Calculated properties

Formula  Space group  Functional  Lowest optical phonon at the zone centre (negative if imaginary) [cm⁻¹]
ruthenium palladium silicide Ru4PdSi5  P4/mmm  PET-OMat-S (machine-learned potential)  46.22
intermetallic Y2NiZn  P4/mmm  GGA-PBEsol  95.33
intermetallic TaNi4Al5  P4/mmm  GGA-PBEsol  78.11
intermetallic Nb2Ru3Al  P4/mmm  PET-OMat-S (machine-learned potential)  96.75